Simulation summary

- a-SiO₂ (4.1 OH/nm²), band of the Si-O stretch of OH bonded to Hf and Si (one mode per cell) at the reacting site before the step (O)2HfCl2* + H2O → (O)2HfCl(OH)* + HCl (earlier: HfCl4 binds at O-H and loses Cl as HCl, then the grafted group loses Cl as HCl to another O-H), 1.5 nm² per periodic cell: rev-vdW-DF2 (remark: one small patch, and a learned potential made the glass) mean length of the stretching bonds 1.696 Å
- hydroxylated α-Al2O3(0001), with 15.3 bridging OH per nm², band of the O-H stretch of OH bonded to two Al (the lower in wavenumber of 2 such; 2 modes per cell) at the reacting site before the step O-H* + HfBr4 → O-HfBr3* + HBr, 1.4 nm² cell: PBEsol mean length of the stretching bonds 0.973 Å
- uncovered (0001) face of ruthenium, band of the symmetric W-C stretch of C bonded to O and W (one mode per cell) at the reacting site after the step W(CO)6 → W(CO)5* + CO*, 1.0 nm² per periodic cell: rev-vdW-DF2 (remark: the product may have lower forms) mean length of the stretching bonds 2.037 Å
- uncovered (110) face of molybdenum, band of the antisymmetric Mo-N stretch of N bonded to C and three Mo (the lower in wavenumber of 2 such; one mode per cell) at the reacting site after the step NMe2* → NMe* + CH3* (earlier: NMe2 is adsorbed alone), 1.1 nm² per periodic cell: rev-vdW-DF2 (remark: the product may have lower forms) mean length of the stretching bonds 2.108 Å